Simulation summary

When an O atom (bonded to 1 In and 3 Zn at 1.97 to 2.09 Å) in InGaZnO4 in the amorphous phase (no defects, quench #1) is calculated with r2SCAN with semicore states (remark: such values missed their lab check; a learned potential made the glass; the sign means little, as η is near 1), the ¹⁷O quadrupole coupling constant (C_Q) is -2.14 MHz.